Relaxed structures from a DFT study of these cases:
- a regular Si-Si bond with added F near the interface of SiO2 on Si0.75Ge0.25(001) strained to Si
- a regular Si-Si bond near the interface of SiO2 on Si0.75Ge0.25(001) strained to Si

They can include metastable forms and reference structures, such as a clean host or a free molecule. Learned potentials proposed many of the starting structures, and made any amorphous part.

A periodic cell (FGe20H6O69Si113, net moment 1 μB), relaxed in r2SCAN:
209
Lattice="10.8886 0 0 0 10.8886 0 0.5327 0.1803 30.2467" pbc="T T T"
O 2.833 8.213 0.146
O 8.345 2.724 0.246
Si 4.424 4.128 0.637
Si 1.676 7.119 0.597
Si 3.955 9.332 0.631
Si 1.301 1.299 0.711
Si 7.271 1.578 0.764
Si 9.455 3.793 0.846
Si 7.473 7.392 0.768
Si 9.164 9.115 0.756
Si 2.832 5.43 1.845
Si 5.598 8.22 1.946
Si 2.847 0.057 1.968
Si 8.339 5.539 1.976
Si 0.117 8.217 1.973
Si 5.704 2.785 2.055
Si 8.312 10.865 2.099
Si 0.063 2.622 2.181
Si 4.233 1.423 3.324
Si 1.52 4.088 3.317
Si 4.221 6.794 3.261
Si 1.493 9.573 3.344
Si 7.018 4.167 3.403
Si 9.72 6.824 3.381
Si 6.871 9.568 3.41
Si 9.629 1.296 3.525
Si 2.896 2.78 4.706
Ge 5.55 5.465 4.745
Si 2.889 8.191 4.652
Si 8.317 8.207 4.707
Ge 5.524 0.039 4.788
Si 8.328 2.776 4.783
Ge 0.157 5.425 4.762
Ge 0.146 10.84 4.84
Ge 1.554 6.855 6.131
Ge 6.965 6.862 6.148
Si 4.17 9.518 6.142
Ge 1.54 1.419 6.152
Ge 6.946 1.431 6.179
Si 4.206 4.098 6.156
Si 9.677 4.077 6.185
Si 9.631 9.496 6.187
Si 5.557 2.778 7.55
Si 8.317 5.445 7.525
Si 2.885 5.464 7.539
Si 5.558 8.213 7.528
Si 11.015 8.171 7.53
Si 2.861 10.889 7.53
Si 8.315 10.904 7.538
Si 0.141 2.746 7.558
Si 4.194 1.402 8.87
Si 9.648 1.398 8.912
Si 1.528 4.091 8.892
Si 6.961 4.1 8.901
Si 9.661 6.814 8.882
Si 4.216 6.852 8.908
Si 1.494 9.529 8.882
Si 6.945 9.551 8.882
Si 8.303 8.176 10.217
Ge 5.554 10.929 10.242
Si 2.892 2.764 10.264
Si 8.31 2.768 10.287
Ge 11.01 5.419 10.266
Ge 5.575 5.451 10.29
Si 2.861 8.218 10.266
Ge 10.997 10.871 10.281
Si 9.601 9.487 11.641
Si 4.203 9.585 11.647
Ge 1.532 1.396 11.662
Ge 6.898 1.439 11.701
Si 4.22 4.083 11.701
Si 9.654 4.089 11.707
Ge 1.527 6.805 11.673
Ge 6.981 6.846 11.702
Si 11.033 2.745 13.037
Si 10.937 8.127 12.993
Si 5.542 8.238 12.995
Si 8.212 10.813 12.97
Si 2.905 5.431 13.074
Si 8.333 5.449 13.11
Si 2.929 10.95 13.064
Si 5.537 2.802 13.159
Si 9.527 1.348 14.222
Si 1.542 9.426 14.198
Si 1.546 4.065 14.42
Si 4.25 6.894 14.381
Si 6.856 9.541 14.423
Si 6.968 4.145 14.517
Si 9.659 6.826 14.503
Si 4.181 1.463 14.563
Si 11.107 10.93 15.27
Si 8.352 2.664 15.745
Si 2.795 8.174 15.714
Ge 11.066 5.411 15.822
Si 8.206 8.187 15.789
Ge 5.725 5.725 15.861
Ge 5.543 10.916 15.892
Si 3.01 3.001 15.966
O 1.099 1.03 16.185
F 10.611 10.037 16.786
Si 10.057 3.631 17.016
Si 4.141 4.648 17.13
Si 1.74 6.619 17.128
Si 3.946 9.614 17.115
Si 7.225 1.169 17.153
Si 0.807 2.039 17.444
Si 9.087 9.545 17.381
O 2.317 2.642 17.487
Ge 6.906 7.129 17.527
O 2.959 5.666 17.689
O 8.315 10.919 17.704
H 3.02 10.539 17.829
O 6.686 2.008 18.442
O 4.936 4.027 18.412
H 9.618 3.966 18.38
O 0.961 7.32 18.39
Si 5.317 8.538 18.63
O 0.329 1.16 18.723
O 9.637 8.831 18.717
Si 6.233 3.4 19.135
O 7.491 4.429 19.177
O 9.587 6.262 19.281
Si 10.536 7.579 19.289
Si 7.976 5.967 19.419
O 5.928 9.823 19.475
O 4.726 7.507 19.771
Si 10.929 1.173 20.318
O 5.794 3.088 20.639
O 9.338 1.109 20.684
O 11.028 8.046 20.753
O 0.667 2.542 20.875
O 0.704 10.7 20.923
O 7.7 6.315 20.99
Si 5.639 10.371 20.981
O 4.647 0.751 21.054
O 3.227 2.912 21.302
Si 4.533 7.636 21.382
Si 4.692 2.304 21.515
O 1.565 4.929 21.623
O 7.051 10.842 21.582
O 3.004 7.238 21.719
Si 10.946 9.399 21.652
Si 8.603 0.231 21.849
Si 1.74 3.308 21.805
O 4.924 9.159 21.796
O 9.375 9.698 21.925
O 5.477 6.628 22.209
Si 6.979 6.088 22.433
Si 2.299 6.039 22.55
O 6.977 4.525 22.873
O 5.21 2.489 23.037
O 0.826 9.157 23.043
O 8.731 1.003 23.254
O 1.428 2.812 23.307
O 3.447 5.219 23.342
O 7.653 6.954 23.622
O 1.309 6.659 23.658
Si 6.2 3.483 23.856
H 1.87 3.223 24.058
Si 0.649 8.032 24.195
O 9.985 7.744 24.425
Si 8.109 1.213 24.727
O 7.212 2.561 24.709
O 5.33 4.364 24.897
Si 3.91 5.122 24.881
Si 8.567 7.213 24.935
O 7.221 10.792 25.132
O 4.049 6.59 25.529
O 2.74 4.22 25.552
O 1.312 8.542 25.557
O 9.351 1.442 25.733
O 8.738 5.81 25.74
O 7.965 8.361 25.914
O 5.45 8.841 25.938
H 2.779 10.557 26.003
Si 6.897 9.562 26.151
O 0.769 2.704 26.402
Si 4.551 7.671 26.635
Si 2.125 9.416 26.653
Si 10.165 2.242 26.874
Si 2.046 3.58 26.864
O 9.357 3.612 27.213
Si 8.983 5.195 27.222
O 3.257 8.409 27.272
O 3.136 2.628 27.576
O 5.306 4.165 27.648
O 6.942 10.202 27.643
O 5.41 6.842 27.738
O 1.651 4.796 27.838
O 1.102 9.973 27.776
O 10.203 6.037 27.907
O 5.391 1.462 27.968
O 10.351 1.195 28.1
O 7.617 5.382 28.056
Si 4.588 2.835 28.254
Si 6.033 5.462 28.326
Si 6.174 0.251 28.721
Si 0.593 5.557 28.793
Si 11.037 10.783 28.804
O 9.934 9.763 29.42
O 1.388 6.769 29.507
O 5.124 10.211 29.533
H 7.724 7.339 29.578
O 7.243 0.956 29.699
O 4.441 3.135 29.84
O 10.921 4.489 29.855
O 5.773 5.389 29.929
H 2.355 2.438 29.979
O 0.986 0.369 30.094

A periodic cell (FGe20H6O69Si113, charge +1), relaxed in r2SCAN:
209
Lattice="10.8886 0 0 0 10.8886 0 0.5327 0.1803 30.2467" pbc="T T T"
O 2.798 8.17 0.146
O 8.327 2.679 0.241
Si 1.64 7.077 0.584
Si 3.915 9.296 0.614
Si 1.254 1.263 0.722
Si 4.379 4.083 0.654
Si 7.428 7.345 0.72
Si 9.115 9.068 0.705
Si 7.24 1.55 0.763
Si 9.441 3.753 0.815
Si 2.784 5.386 1.833
Si 8.299 5.492 1.925
Si 0.063 8.169 1.936
Si 5.561 8.168 1.907
Si 5.663 2.731 2.049
Si 2.803 10.894 1.953
Si 8.273 10.808 2.065
Si 0.038 2.601 2.177
Si 4.183 6.741 3.222
Si 4.194 1.358 3.303
Si 1.484 4.049 3.312
Si 9.672 6.763 3.339
Si 1.442 9.511 3.308
Si 6.987 4.115 3.364
Si 6.829 9.508 3.373
Si 9.598 1.235 3.479
Si 2.839 8.124 4.61
Si 2.85 2.712 4.678
Si 8.286 2.703 4.735
Ge 0.103 5.37 4.734
Ge 5.504 5.398 4.691
Si 8.259 8.13 4.668
Ge 0.094 10.769 4.799
Ge 5.479 10.855 4.756
Ge 1.49 1.338 6.101
Ge 6.906 1.355 6.128
Si 4.17 4.03 6.105
Si 9.63 3.998 6.136
Ge 1.506 6.789 6.087
Ge 6.903 6.774 6.097
Si 4.12 9.44 6.095
Si 9.576 9.418 6.132
Si 5.515 2.699 7.492
Si 10.977 2.652 7.503
Si 2.837 5.386 7.48
Si 8.251 5.353 7.466
Si 5.495 8.117 7.474
Si 10.958 8.095 7.476
Si 2.801 10.805 7.476
Si 8.258 10.812 7.484
Si 4.149 1.314 8.792
Si 1.481 4.001 8.814
Si 9.595 6.722 8.802
Si 6.88 9.447 8.816
Si 1.426 9.452 8.831
Si 9.607 1.279 8.855
Si 6.912 4.001 8.86
Si 4.152 6.761 8.865
Si 8.255 2.618 10.227
Si 2.838 2.661 10.184
Ge 10.943 5.322 10.16
Ge 5.529 5.367 10.234
Si 2.764 8.12 10.216
Si 8.249 8.08 10.156
Ge 5.479 10.816 10.159
Ge 10.953 10.781 10.262
Ge 6.856 1.247 11.623
Ge 1.504 1.309 11.623
Si 4.167 3.974 11.602
Si 9.635 3.951 11.582
Ge 1.389 6.711 11.593
Ge 6.934 6.758 11.641
Si 9.55 9.373 11.598
Si 4.1 9.508 11.567
Si 2.796 5.335 12.918
Si 5.467 8.19 12.885
Si 5.493 2.627 13.01
Si 11.014 2.662 12.987
Si 8.314 5.284 12.959
Si 10.822 7.988 13.003
Si 8.162 10.656 12.971
Si 2.845 10.845 13.062
Si 9.525 1.243 14.152
Si 4.135 6.787 14.152
Si 1.417 9.328 14.212
Si 6.928 3.954 14.295
Si 1.516 4.021 14.366
Si 6.783 9.361 14.433
Si 4.202 1.341 14.504
Si 9.518 6.609 14.483
Si 10.859 10.69 15.348
Ge 5.803 5.704 15.442
Si 8.35 2.6 15.635
Si 7.533 7.392 15.595
Si 2.809 8.085 15.608
Si 3.066 2.959 15.842
Ge 11.068 5.358 15.839
Ge 5.608 10.878 15.922
F 9.711 9.563 16.249
O 0.668 0.476 16.615
Si 10.058 3.524 16.949
Si 4.306 4.685 16.984
Si 3.955 9.535 17.015
Si 1.821 6.583 17.093
Si 7.301 1.235 17.205
O 2.28 2.386 17.2
Si 0.758 1.871 17.462
O 3.072 5.619 17.542
H 2.974 10.419 17.704
O 8.427 0.178 17.854
Ge 7.379 7.798 17.945
Si 8.922 9.535 17.857
H 9.555 3.878 18.293
O 5.115 4.165 18.286
O 6.875 2.223 18.429
O 1.235 7.281 18.452
Si 5.322 8.707 18.675
O 10.223 9.113 18.702
O 0.49 1.349 18.948
Si 6.388 3.615 19.111
O 7.577 4.741 19.162
O 9.811 6.482 19.355
Si 10.865 7.728 19.351
O 5.702 10.108 19.448
Si 8.203 6.205 19.559
O 4.791 7.641 19.799
Si 11.021 1.334 20.51
O 5.88 3.283 20.592
O 9.415 1.216 20.772
O 0.436 8.198 20.821
Si 5.63 10.542 21.011
O 0.681 2.725 21.076
O 7.962 6.423 21.145
O 0.814 10.883 21.14
O 4.71 0.954 21.167
O 3.303 3.132 21.226
Si 4.631 7.759 21.42
Si 4.766 2.534 21.501
O 7.128 10.88 21.475
O 1.634 5.082 21.74
Si 11.067 9.518 21.748
O 3.121 7.353 21.801
O 4.989 9.293 21.827
Si 8.659 0.258 21.853
Si 1.855 3.465 21.89
O 9.454 9.729 21.857
O 5.623 6.742 22.172
Si 7.107 6.214 22.515
Si 2.414 6.169 22.649
O 5.254 2.732 23.024
O 7.103 4.656 22.962
O 0.822 9.265 23.194
O 8.732 0.953 23.295
O 1.704 2.89 23.382
O 3.572 5.328 23.408
O 7.69 7.107 23.721
O 1.451 6.789 23.772
Si 6.286 3.612 23.907
H 2.171 3.291 24.124
Si 0.71 8.11 24.32
O 10.069 7.719 24.551
O 7.248 2.595 24.706
Si 8.101 1.217 24.753
O 5.435 4.472 24.981
Si 3.98 5.166 24.958
Si 8.617 7.272 25.037
O 7.182 10.823 25.165
O 2.82 4.199 25.565
O 4.024 6.61 25.657
O 1.352 8.63 25.684
O 9.343 1.421 25.762
O 8.69 5.838 25.798
O 8.051 8.441 26.007
O 5.501 8.809 25.962
H 2.844 10.636 26.115
Si 6.915 9.583 26.188
O 0.763 2.703 26.363
Si 4.584 7.695 26.72
Si 2.034 3.575 26.839
Si 2.195 9.49 26.762
Si 10.173 2.239 26.874
O 9.363 3.607 27.212
Si 8.95 5.176 27.255
O 3.329 8.483 27.37
O 3.08 2.615 27.6
O 5.23 4.176 27.685
O 6.921 10.217 27.677
O 1.607 4.809 27.777
O 5.439 6.854 27.819
O 1.182 10.028 27.901
O 5.345 1.463 27.97
O 10.149 6.031 27.958
O 10.371 1.209 28.115
O 7.585 5.299 28.101
Si 4.532 2.825 28.27
Si 6.008 5.438 28.371
Si 6.122 0.254 28.729
Si 0.568 5.527 28.779
Si 11.004 10.787 28.844
O 9.886 9.729 29.374
O 1.37 6.732 29.493
H 7.674 7.298 29.533
O 5.07 10.206 29.53
O 7.189 0.951 29.706
O 10.933 4.429 29.837
H 2.303 2.325 29.92
O 4.381 3.1 29.86
O 5.749 5.346 29.975
O 0.825 0.346 30.221

A periodic cell (FGe20H6O69Si113, net moment 1 μB), relaxed in r2SCAN:
209
Lattice="10.8886 0 0 0 10.8886 0 0.5327 0.1803 30.2467" pbc="T T T"
O 2.804 8.208 0.137
O 8.32 2.721 0.243
Si 4.408 4.116 0.641
Si 1.643 7.115 0.577
Si 3.925 9.332 0.61
Si 1.269 1.314 0.708
Si 7.446 7.392 0.744
Si 9.138 9.115 0.734
Si 7.246 1.577 0.763
Si 9.429 3.797 0.826
Si 2.803 5.424 1.822
Si 2.817 0.054 1.948
Si 5.573 8.218 1.922
Si 8.311 5.54 1.956
Si 0.09 8.215 1.954
Si 5.684 2.777 2.057
Si 8.29 10.86 2.084
Si 0.039 2.637 2.172
Si 4.196 6.785 3.233
Si 4.208 1.409 3.31
Si 1.498 4.091 3.306
Si 1.467 9.566 3.323
Si 6.998 4.164 3.389
Si 9.695 6.818 3.361
Si 6.847 9.562 3.39
Si 9.61 1.292 3.502
Si 2.866 8.181 4.63
Si 2.872 2.771 4.688
Ge 0.136 5.425 4.746
Ge 5.525 5.458 4.721
Si 8.292 8.2 4.692
Ge 5.503 0.03 4.772
Si 8.309 2.766 4.765
Ge 0.123 10.833 4.817
Ge 1.517 1.405 6.124
Si 4.187 4.086 6.132
Ge 1.534 6.846 6.111
Ge 6.938 6.848 6.118
Si 4.15 9.504 6.117
Ge 6.927 1.419 6.156
Si 9.66 4.068 6.16
Si 9.611 9.492 6.167
Si 11.014 2.73 7.53
Si 5.543 2.766 7.526
Si 8.296 5.439 7.492
Si 2.867 5.452 7.516
Si 5.54 8.197 7.501
Si 11.002 8.167 7.509
Si 2.837 10.878 7.501
Si 8.295 10.897 7.523
Si 4.179 1.38 8.837
Si 9.64 6.806 8.847
Si 9.643 1.379 8.896
Si 1.507 4.075 8.863
Si 6.945 4.094 8.873
Si 4.205 6.832 8.885
Si 1.48 9.52 8.867
Si 6.921 9.535 8.858
Si 2.873 2.736 10.232
Ge 10.993 5.419 10.225
Si 8.287 8.166 10.199
Ge 5.525 10.904 10.22
Si 8.303 2.764 10.26
Ge 5.574 5.447 10.272
Si 2.854 8.199 10.25
Ge 10.989 10.855 10.276
Ge 1.536 1.365 11.65
Ge 6.895 1.407 11.637
Si 4.207 4.064 11.648
Ge 1.493 6.799 11.635
Si 4.198 9.549 11.647
Si 9.589 9.467 11.631
Si 9.645 4.103 11.67
Ge 6.973 6.84 11.691
Si 11.031 2.744 12.978
Si 2.894 5.434 13.009
Si 10.935 8.105 13.001
Si 5.568 8.237 13.02
Si 8.212 10.831 12.95
Si 5.55 2.773 13.081
Si 8.343 5.467 13.104
Si 2.894 10.886 13.073
Si 9.583 1.344 14.174
Si 1.538 4.061 14.341
Si 4.226 6.868 14.341
Si 1.458 9.436 14.27
Si 6.954 4.126 14.438
Si 4.239 1.384 14.471
Si 6.908 9.545 14.452
Si 9.657 6.827 14.551
Si 10.692 10.595 15.364
Si 8.321 2.644 15.652
Si 2.747 8.102 15.695
Si 2.954 2.835 15.798
Ge 11.07 5.35 15.812
Ge 5.676 5.643 15.779
Si 8.279 8.266 15.891
Ge 5.571 10.898 15.92
O 0.319 0.305 16.787
Si 10.035 3.535 16.941
O 2.137 2.113 17.043
Si 4.142 4.441 17.012
Si 3.88 9.593 17.041
Si 1.79 6.475 17.138
Si 7.302 1.174 17.16
Si 0.604 1.762 17.44
Ge 6.785 7.096 17.448
O 2.985 5.455 17.593
O 8.483 0.139 17.677
H 2.935 10.533 17.697
Si 8.895 9.457 17.786
O 4.972 3.867 18.288
H 9.596 3.933 18.293
O 10.349 8.949 18.314
O 6.816 2.003 18.474
O 1.163 7.006 18.543
Si 5.193 8.535 18.597
O 0.457 1.505 19.01
Si 6.274 3.388 19.111
O 9.529 6.46 19.105
F 8.056 9.009 19.101
O 7.481 4.479 19.155
Si 10.7 7.601 19.185
Si 7.95 6.044 19.342
O 5.655 9.891 19.424
O 4.643 7.498 19.752
Si 10.898 1.229 20.513
O 5.755 3.11 20.6
O 9.283 1.072 20.704
O 11.018 8.057 20.702
O 7.735 6.353 20.939
Si 5.533 10.375 20.966
O 0.665 10.703 20.984
O 4.601 0.788 21.13
O 0.524 2.501 21.334
O 3.172 2.938 21.285
Si 4.488 7.625 21.367
Si 4.654 2.357 21.51
O 6.995 10.76 21.513
Si 10.909 9.371 21.645
O 2.977 7.195 21.744
Si 8.535 0.158 21.827
O 1.51 4.892 21.818
O 4.839 9.155 21.788
O 9.332 9.639 21.919
Si 1.755 3.281 22.008
O 5.492 6.645 22.157
Si 7.004 6.126 22.373
Si 2.306 6.03 22.644
O 7.006 4.566 22.836
O 5.181 2.594 23.026
O 0.788 9.111 23.034
O 8.657 0.925 23.237
O 3.5 5.237 23.395
O 1.715 2.767 23.532
O 7.671 6.991 23.575
Si 6.225 3.541 23.829
O 1.373 6.675 23.787
H 2.215 3.226 24.214
Si 0.651 8.045 24.237
O 9.999 7.714 24.487
Si 8.085 1.217 24.708
O 7.224 2.585 24.661
O 5.411 4.426 24.918
Si 3.971 5.144 24.927
Si 8.545 7.222 24.918
O 7.175 10.832 25.171
O 2.827 4.217 25.616
O 4.061 6.611 25.578
O 1.297 8.64 25.573
O 9.354 1.454 25.687
O 8.661 5.814 25.73
O 7.938 8.38 25.886
O 5.426 8.87 25.982
H 2.821 10.602 26.072
Si 6.881 9.578 26.162
O 0.764 2.728 26.409
Si 4.54 7.695 26.68
Si 2.133 9.461 26.685
Si 10.152 2.253 26.84
Si 2.047 3.584 26.883
O 9.326 3.612 27.181
Si 8.944 5.192 27.198
O 3.235 8.422 27.307
O 3.103 2.613 27.622
O 5.261 4.18 27.663
O 6.947 10.195 27.666
O 1.643 4.813 27.84
O 5.399 6.863 27.786
O 1.113 10.01 27.816
O 10.173 6.032 27.876
O 5.386 1.468 27.954
O 10.316 1.204 28.072
O 7.593 5.365 28.064
Si 4.57 2.829 28.261
Si 6.012 5.465 28.339
Si 6.156 0.252 28.715
Si 0.559 5.562 28.77
Si 11.002 10.808 28.8
O 9.903 9.771 29.402
O 1.339 6.779 29.496
O 5.089 10.217 29.515
H 7.704 7.334 29.555
O 7.21 0.954 29.709
O 10.887 4.491 29.833
O 4.444 3.109 29.853
O 5.764 5.378 29.946
H 2.338 2.441 29.974
O 0.905 0.409 30.116

A periodic cell (FGe20H6O69Si113, net moment 1 μB), relaxed in r2SCAN:
209
Lattice="10.8886 0 0 0 10.8886 0 0.5327 0.1803 30.2467" pbc="T T T"
O 2.806 8.182 0.139
O 8.334 2.689 0.238
Si 1.65 7.09 0.592
Si 3.923 9.305 0.62
Si 1.267 1.275 0.731
Si 4.389 4.092 0.667
Si 7.439 7.355 0.732
Si 9.125 9.078 0.717
Si 7.25 1.561 0.771
Si 9.447 3.762 0.824
Si 2.792 5.397 1.84
Si 8.308 5.499 1.935
Si 0.074 8.179 1.945
Si 5.568 8.179 1.914
Si 2.813 0.014 1.96
Si 5.674 2.741 2.059
Si 8.282 10.819 2.073
Si 0.045 2.61 2.182
Si 4.19 6.753 3.23
Si 4.203 1.368 3.31
Si 1.492 4.058 3.317
Si 9.682 6.773 3.346
Si 1.453 9.522 3.317
Si 6.997 4.125 3.375
Si 6.838 9.519 3.379
Si 9.605 1.248 3.488
Si 2.847 8.133 4.616
Si 2.859 2.722 4.68
Si 8.293 2.713 4.743
Ge 0.11 5.377 4.742
Ge 5.512 5.41 4.699
Si 8.269 8.14 4.668
Ge 0.103 10.781 4.806
Ge 5.486 10.863 4.764
Ge 1.502 1.351 6.11
Ge 6.914 1.364 6.139
Si 4.176 4.038 6.11
Si 9.636 4.005 6.146
Ge 1.514 6.798 6.097
Ge 6.916 6.788 6.105
Si 4.127 9.447 6.104
Si 9.584 9.426 6.134
Si 5.517 2.707 7.497
Si 10.982 2.66 7.509
Si 2.843 5.388 7.486
Si 8.258 5.359 7.473
Si 5.501 8.123 7.481
Si 10.959 8.104 7.479
Si 2.809 10.809 7.481
Si 8.267 10.813 7.489
Si 4.153 1.321 8.797
Si 1.487 4.006 8.821
Si 9.598 6.734 8.807
Si 1.433 9.456 8.831
Si 6.892 9.451 8.822
Si 9.613 1.287 8.854
Si 6.919 4.005 8.861
Si 4.156 6.768 8.867
Si 8.26 2.622 10.217
Si 2.839 2.663 10.185
Ge 10.943 5.327 10.158
Ge 5.529 5.367 10.234
Si 2.767 8.124 10.208
Si 8.254 8.085 10.159
Ge 5.482 10.818 10.158
Ge 10.952 10.781 10.26
Ge 6.867 1.25 11.621
Ge 1.505 1.311 11.625
Si 9.637 3.948 11.575
Si 4.168 3.971 11.603
Ge 1.393 6.72 11.595
Ge 6.936 6.762 11.646
Si 9.554 9.373 11.604
Si 4.094 9.514 11.561
Si 2.795 5.328 12.909
Si 5.455 8.193 12.876
Si 5.49 2.624 12.998
Si 11.002 2.664 12.976
Si 8.315 5.274 12.952
Si 10.819 7.994 13.007
Si 8.165 10.649 12.97
Si 2.847 10.835 13.054
Si 9.521 1.244 14.145
Si 4.127 6.786 14.141
Si 1.422 9.329 14.213
Si 6.926 3.946 14.283
Si 1.513 4.013 14.351
Si 6.782 9.352 14.424
Si 4.199 1.34 14.485
Si 9.51 6.611 14.472
Si 10.84 10.675 15.33
Ge 5.782 5.684 15.425
Si 8.342 2.592 15.624
Si 7.515 7.374 15.578
Si 2.805 8.077 15.6
Si 3.05 2.939 15.819
Ge 11.06 5.349 15.82
Ge 5.6 10.872 15.907
F 9.667 9.519 16.256
O 0.581 0.428 16.657
Si 10.048 3.519 16.934
Si 4.285 4.664 16.96
Si 3.948 9.529 17.007
Si 1.809 6.571 17.077
Si 7.294 1.225 17.193
O 2.257 2.33 17.16
Si 0.73 1.85 17.446
O 3.058 5.604 17.533
H 2.967 10.408 17.701
Si 8.909 9.521 17.84
O 8.41 0.165 17.856
Ge 7.363 7.786 17.93
H 9.549 3.874 18.28
O 5.098 4.15 18.27
O 6.865 2.21 18.426
O 1.221 7.266 18.443
Si 5.315 8.698 18.665
O 10.201 9.101 18.708
O 0.5 1.387 18.961
Si 6.371 3.604 19.092
O 7.559 4.731 19.163
O 9.795 6.467 19.35
Si 10.849 7.714 19.336
Si 8.183 6.2 19.542
O 5.698 10.094 19.453
O 4.782 7.635 19.8
Si 11.01 1.327 20.51
O 5.859 3.277 20.579
O 9.403 1.199 20.766
O 0.423 8.177 20.813
Si 5.62 10.531 21.01
O 0.656 2.701 21.131
O 7.949 6.422 21.134
O 0.799 10.865 21.125
O 4.701 0.944 21.17
O 3.286 3.114 21.234
Si 4.623 7.753 21.416
Si 4.756 2.526 21.493
O 7.114 10.87 21.493
Si 11.054 9.5 21.731
Si 8.65 0.243 21.849
O 1.622 5.063 21.764
O 3.113 7.338 21.8
O 4.972 9.287 21.832
Si 1.845 3.446 21.913
O 9.443 9.713 21.855
O 5.616 6.744 22.18
Si 7.104 6.215 22.505
Si 2.41 6.159 22.654
O 5.251 2.73 23.016
O 7.1 4.656 22.955
O 0.817 9.255 23.177
O 8.739 0.939 23.292
O 1.722 2.879 23.412
O 3.572 5.323 23.413
O 7.695 7.103 23.715
O 1.453 6.784 23.78
Si 6.286 3.608 23.895
H 2.19 3.296 24.145
Si 0.71 8.111 24.314
O 10.071 7.721 24.557
Si 8.11 1.218 24.747
O 7.253 2.592 24.69
O 5.439 4.464 24.978
Si 3.988 5.167 24.96
Si 8.617 7.272 25.034
O 7.19 10.828 25.17
O 2.827 4.208 25.576
O 4.042 6.613 25.652
O 1.359 8.644 25.67
O 9.353 1.434 25.753
O 8.691 5.84 25.797
O 8.048 8.441 26.003
O 5.502 8.82 25.97
H 2.859 10.637 26.122
Si 6.92 9.59 26.194
O 0.771 2.712 26.373
Si 4.589 7.699 26.723
Si 2.198 9.494 26.76
Si 10.178 2.245 26.875
Si 2.043 3.584 26.852
O 9.365 3.612 27.209
Si 8.957 5.183 27.256
O 3.326 8.477 27.366
O 3.092 2.622 27.605
O 5.241 4.183 27.686
O 6.932 10.225 27.681
O 1.618 4.818 27.787
O 5.446 6.86 27.82
O 10.162 6.038 27.95
O 1.181 10.033 27.891
O 5.356 1.47 27.971
O 10.371 1.21 28.11
O 7.594 5.309 28.101
Si 4.544 2.833 28.277
Si 6.016 5.445 28.378
Si 6.132 0.262 28.737
Si 0.574 5.538 28.787
Si 11.011 10.793 28.847
O 9.897 9.738 29.38
O 1.375 6.744 29.497
H 7.685 7.308 29.543
O 5.078 10.212 29.529
O 7.198 0.964 29.709
O 10.931 4.439 29.836
H 2.313 2.343 29.932
O 4.396 3.109 29.864
O 5.757 5.353 29.978
O 0.846 0.361 30.21
